In3GaAs3Sb [P1] / PBE0-1/3 (remark: doubtful) / calculated max. energy gap near E_F: 1.004 eV / calculated gap between the highest occupied and lowest unoccupied levels: 1.004 eV
Mn5ZnGa4 [P4/mmm], Ge substituting for Ga (site 1 of 2), 25% Ge / HISS / average DOS within approximately ±0.4 eV of the Fermi level: 0.278 states/eV per atom / spin polarisation of the electronic states near the Fermi level: -11.40 % / M_tot per cell: 21.21 μB / maximum atom-resolved spin moment: 4.462 μB
Ge3MoSi3W2 [Fmm2], aluminum-for-silicon substitution (Al_Si) (next to 1 Ge, 4 Mo, 4 Si and 1 W), substituted fraction x = 1/12 / r²SCAN / ΔE_sub: 0.00 eV
Hf5Zn [Cmmm], molybdenum-for-hafnium substitution (Mo_Hf) (site 1 of 3), substituted fraction x = 1/30 / r²SCAN / ΔE_sub: 0.10 eV